Hf₁₅Pb₆C₁₀ [No. 12]
functional: r²SCAN
heat of formation: -0.83 eV/atom

KMg₃AlGe₃O₁₀(OH)F [No. 1]
functional: r²SCAN
heat of formation: -2.45 eV/atom

Ba₂PdH₄ [No. 139]
functional: r2SCAN+rVV10
heat of formation: -0.62 eV/atom

NbZnAl₂ [No. 119]
functional: r²SCAN
heat of formation: -0.31 eV/atom

Ta₅SeS [No. 107]
functional: r2SCAN+rVV10
heat of formation: -0.53 eV/atom

ordered KTa₀.₅Nb₀.₅O₃ [No. 38]
functional: r²SCAN
heat of formation: -2.85 eV/atom

Ti₇CuC₆N₂ [No. 225]
functional: r²SCAN
heat of formation: -0.85 eV/atom

CuCo₂O₄H [No. 150]
functional: r2SCAN+U
heat of formation: -1.12 eV/atom

ZnAl₂GeAs₄ [No. 111]
functional: r²SCAN
heat of formation: -0.40 eV/atom

Ta₃Nb₂S₂ [No. 139]
functional: PBEsol
heat of formation: -0.64 eV/atom

La₂Th₂Ge₃ [No. 199]
functional: r²SCAN
heat of formation: -0.84 eV/atom

CaPd5 [P6/mmm]
functional: r²SCAN
heat of formation: -0.37 eV/atom

V₈MnAl [No. 83]
functional: r²SCAN
heat of formation: -0.09 eV/atom

Lu₂VO₄(AsO₄) [No. 119]
functional: r2SCAN+rVV10
heat of formation: -2.96 eV/atom

MgPd₃Te₄ [No. 164]
functional: PBEsol
heat of formation: -0.44 eV/atom

1T''-VTe₂
functional: r2SCAN+rVV10
heat of formation: -0.45 eV/atom